{"formula": "Hf(MeCp)2Me(OMe) adsorbed on amorphous SiO2 with 4.1 F per nm²", "case": "molecularly adsorbed at 0.69 per nm²", "xc": "r2SCAN+rVV10", "remark": "partly dissociated, with a bond stretched by over 18%; one small patch, and a learned potential made the glass; the surface is metastable, as it has a lower form", "shortest Hf-F bond length between adsorbate and surface [Å]": 2.20, "shortest O-Si bond length between adsorbate and surface [Å]": 1.71, "largest Hf-O bond length change upon adsorption [Å]": 0.410, "largest Hf-C bond length change upon adsorption [Å]": -0.051, "largest C-O bond length change upon adsorption [Å]": 0.047}
{"formula": "HfCl4 adsorbed on α-Al2O3(1-102) fluorinated to 8.2 terminal (μ1) F and 8.2 bridging F per nm²", "case": "molecularly adsorbed at 0.82 per nm²", "xc": "r2SCAN+rVV10", "remark": "partly dissociated, with a bond stretched by over 18%; the surface is metastable, as it has a lower form; at best metastable, as a reacted form is lower in r2SCAN+rVV10; a bond of the surface opens", "shortest Hf-F bond length between adsorbate and surface [Å]": 2.19, "shortest Cl-Al bond length between adsorbate and surface [Å]": 2.15, "largest Hf-Cl bond length change upon adsorption [Å]": 0.529}
{"formula": "Hf(NEtMe)4 adsorbed on fluorinated monoclinic HfO2(-111), with 18.3 F per nm²", "case": "coverage 0.76 per nm², intact", "xc": "r2SCAN+rVV10", "remark": "the surface is metastable, as it has a lower form; a bond of the surface opens", "shortest Hf-F bond length between adsorbate and surface [Å]": 2.38, "shortest N-Hf bond length between adsorbate and surface [Å]": 2.12, "largest Hf-N bond length change upon adsorption [Å]": 0.332, "largest C-N bond length change upon adsorption [Å]": 0.029, "largest C-H bond length change upon adsorption [Å]": -0.012}
{"formula": "Hf(NMe2)4 adsorbed on fluorinated anatase TiO2(101), with 5.2 terminal F and 5.2 bridging F per nm²", "case": "molecularly adsorbed at 0.86 per nm²", "xc": "r2SCAN+rVV10", "remark": "the gap nearly closes, so it's sensitive to the cell and method; at best metastable, as a reacted form is lower in r2SCAN+rVV10", "shortest Hf-F bond length between adsorbate and surface [Å]": 2.16, "largest Hf-N bond length change upon adsorption [Å]": 0.111, "largest C-N bond length change upon adsorption [Å]": -0.010, "largest C-H bond length change upon adsorption [Å]": 0.010}
{"formula": "Hf(NMe2)4 adsorbed on fluorinated β-Ga2O3(010), with 2.9 terminal F and 8.7 bridging F per nm²", "case": "molecularly adsorbed at 0.73 per nm²", "xc": "r2SCAN+rVV10", "remark": "the surface is metastable, as it has a lower form; a bond of the surface opens", "shortest Hf-F bond length between adsorbate and surface [Å]": 2.14, "shortest N-Ga bond length between adsorbate and surface [Å]": 2.00, "largest Hf-N bond length change upon adsorption [Å]": 0.213, "largest C-N bond length change upon adsorption [Å]": 0.046, "largest C-H bond length change upon adsorption [Å]": -0.013}